When a LiCrSe2(10-10) slab in P-3m1, #164 (9.5 Å thick) is calculated with DFT (r2SCAN), the largest single-site spin moment (m_max) is 3.085 μ_B.

When In_Pb in Rb2CdPb in Cmcm, #63 (on 1 of 8 sublattice sites) is calculated with hybrid DFT (HSE06) (remark: doubtful: the result may have an error that comes from the set-up or the analysis), the largest single-site spin moment (m_max) is 0.157 μ_B.

We ran r2SCAN+D3(BJ)-ATM on perovskite potassium vanadium trifluoride (remark: not the ground state) and found that its largest single-site spin moment (m_max) is 2.411 μ_B.

When Mo4CoGaSe7S in R3m, #160 is calculated with hybrid DFT (HSE06), the largest single-site spin moment (m_max) is 1.694 μ_B.

We ran DFT-PBEsol on MgMnSTe in Pmc21, #26 and found that its largest single-site spin moment (m_max) is 4.252 μ_B.

When Cs2ReFBr5 in I4mm, #107 is calculated with DFT (r2SCAN) (remark: not the ground state), the largest single-site spin moment (m_max) is 1.618 μ_B.

When a 2D form of VOF2 (vanadium oxydifluoride) in Imm2, #44 (2-layer-thick film) is calculated with BEEF-vdW, the largest single-site spin moment (m_max) is 1.043 μ_B.

We ran TASK on a 2D form of PbMn2Br6 in C2/m, #12 (1-layer slab) and found that its largest single-site spin moment (m_max) is 4.630 μ_B.